| crystal | system | method | remark | binding energy (positive if bound) relative to a free F atom (charge +1 before and after) [eV] |
|---|---|---|---|---|
| F-decorated O vacancy near the interface of amorphous SiO2 on amorphous InGaZnO4 (interface model 2) | 1.7 Å into the a-SiO2 from interface 1 | HSE06 | one site in one model; a nearby site is lower; a lower state of another sort isn't counted; includes a wider rearrangement of the stack; not checked against measurements | 6.55 |